triclinic Ba2MgFe2B2P4O18 (space group P1) by r2SCAN+U → Pugh's ratio B/G 2.03, longitudinal sound velocity 6.31 km/s, vt 3.44 km/s, vm 3.84 km/s, T_Debye 498 K, κph,min 1.4 W/m·K
monoclinic Tl3PaBr7 (space group Cm) by r2SCAN+rVV10 → net magnetization 0.030 T
Rh6SnSb (space group Fm-3m) by r²SCAN → 4d orbital population per Rh atom (occupied states) 8.3, occupied Rh 4d band center relative to the Fermi level -2.43 eV, 5s orbital population per Sn atom (occupied states) 1.3, occupied Sn 5s band center relative to the Fermi level -8.41 eV, 5p orbital population per Sn atom (occupied states) 2.6, occupied Sn 5p band center relative to the Fermi level -4.19 eV
hexagonal SrPd5 (space group P6/mmm) by r²SCAN → hyperbolic spectral bandwidth Δ(ħω) 0.00 eV, average interband dielectric loss factor ε″ over the 800–2500 nm band 36
orthorhombic Ti5Ru6Sn (space group Immm) by r²SCAN → principal EFG component Vzz at the Sn site -2.26 ×10²¹ V/m², ηQ(Sn) 0.67
monoclinic Ca2MgIr2In3 (space group Cm) by r²SCAN → modulus of rigidity (G) 31.6 GPa, Young's modulus E 82.1 GPa, Poisson ratio (ν) 0.30, mass density 7.76 g/cm^3, bulk modulus 67.3 GPa, Ranganathan–Ostoja-Starzewski anisotropy index 0.89
tetragonal Nb4VW5 (space group P4/mmm) by r²SCAN → elastic modulus c11 386 GPa, elastic modulus c12 168 GPa, elastic modulus c13 176 GPa, elastic modulus c33 388 GPa, elastic modulus c44 51.7 GPa, elastic modulus c66 55.8 GPa
orthorhombic NaAcTi2O6 (space group Imm2) by r²SCAN → splitting of the top two valence bands 0.00 eV
orthorhombic tantalum dioxide (space group Pbca) by r²SCAN → 5d orbital population per Ta atom (occupied states) 2.7, occupied Ta 5d band center relative to the Fermi level -4.91 eV, 2p orbital population per O atom (occupied states) 4.9, occupied O 2p band center relative to the Fermi level -5.62 eV
monoclinic K2Fe2CrSe4 (space group C2/m) by r²SCAN → energy above hull (E_hull) 41 meV/atom, E_coh per atom 3.61 eV per atom, mass density 4.38 g/cm^3
trigonal BaPdPuO6 (space group P-31c) by r²SCAN → energy above hull (E_hull) 83 meV/atom, E_coh per atom 5.02 eV per atom, mass density 6.66 g/cm^3, heat of formation with spin-orbit effects included -2.146 eV per atom
monoclinic CaLa2ScTe4 (space group P2/m) by r2SCAN+rVV10 → calcium 3d density of states at the Fermi energy per eV per calcium atom 0.26, lanthanum 5d density of states at the Fermi energy per eV per lanthanum atom 1.07, lanthanum 4f density of states at the Fermi energy per eV per lanthanum atom 0.20, scandium 3d density of states at the Fermi energy per eV per scandium atom 1.36, tellurium 5s density of states at the Fermi energy per eV per tellurium atom 0.004, tellurium 5p density of states at the Fermi energy per eV per tellurium atom 0.071